compound	space group	system	method	result
ZrCoSi	Pnma, no. 62	biaxially strained by +1.2% in the (010) plane	r2SCAN meta-GGA	density of states within about 0.4 eV of the Fermi energy 0.660 states/eV per atom; strain-induced change in total energy 4.064 meV atom⁻¹; average in-plane normal stress (+ tensile, − compressive) 3.622 GPa
Ni₁₂SnSi₃	P4/mmm, no. 123	-	optB86b-vdW	density of states within about 0.4 eV of the Fermi energy 0.659 states/eV per atom